Crystal  Space group  System  Method  Result
Ti2ZrB4C  No. 166  -  r²SCAN  electrical resistivity due to phonon scattering at 300 K in the direction of highest conductivity, calculated with r²SCAN 6.24 uOhm cm; r2SCAN electrical resistivity anisotropy ratio (max/min) 1.13; ρph(77 K) from Ziman's formula with r2SCAN 0.23 uOhm cm; phonon-limited (1/ρ)(dρ/dT) at T = 300 K from r2SCAN 0.540 % per K; Drude relaxation time at 300 K 51.0 fs; plasma energy ħω_p (r2SCAN) 3.85 eV
Nb3TeIBr3Cl3  No. 8  -  GLLB-SC  calculated Eg (GLLB-SC) 1.23 eV
molybdenum disilicide  No. 180  temperature: 1600  PET-MAD  thermal expansion anisotropy (α_max − α_min along the cell axes) from 300 K to 1600 K in MD with a universal potential 4.2 10⁻⁶/K
sulvanite-type copper tantalum telluride  -  -  r²SCAN+rVV10  formation enthalpy -0.29 eV atom⁻¹